IrCoPbO6 [P312, No. 149] | PBEsol+DMFT | largest local d moment surviving at long times in the paramagnet: 0.070 μB | max. d-shell μ_inst: 1.221 μB | quasiparticle mass renormalization: 1.033
Mn3Ga [P63/mmc] | PBEsol+DMFT (remark: not the ground state) | largest local d moment surviving at long times in the paramagnet: 1.471 μB | max. d-shell μ_inst: 2.412 μB | quasiparticle mass renormalization: 3.360
Mo4MnGaSe8 [F-43m, No. 216], -3% biaxial strain in the (111) plane, other dimensions held | PBEsol+DMFT | largest local d moment surviving at long times in the paramagnet: 3.009 μB | max. d-shell μ_inst: 3.227 μB
Mn5Co [Pmmm] | PBEsol+DMFT | largest local d moment surviving at long times in the paramagnet: 0.366 μB | max. d-shell μ_inst: 2.095 μB | quasiparticle mass renormalization: 1.493